trigonal MgRh$_3$In$_2$(10-10) slab (P-3m1, no. 164), film 7.7 angstroms in thickness by DFT (r2SCAN) -> avg. NN distance r$_{NN}$ 2.668 Å, separation of the film's two opposite outermost atomic planes 6.500 Å, minimum interatomic distance 2.610 Å
monoclinic YFeRuAsP (C2, no. 5) by MACE-MPA-0 (machine-learned potential) -> alloy formation enthalpy from the I4mm parent compounds YRu$_2$AsP and YFe$_2$AsP 31.67 meV per atom